RuCl4* → RuCl3* + Cl* on Ru(0001) precovered with 15.7 Zn/nm², surface cell area 1.02 nm² by rev-vdW-DF2 => Ru-Cl distance in the transition state (breaking bond) 3.57 Å, magnitude of the transition state's imaginary frequency (rigid slab) 190 cm-1, net Bader charge on the adsorbate in the transition state -1.73 e, zero-point correction to the forward barrier -0.03 eV